formula; space group; case; method; volume [Å³ per atom]
ordered Ba0.25Ca0.75S; Cmmm; Cmmm-ordered; PET-OMat-S (machine-learned potential); 26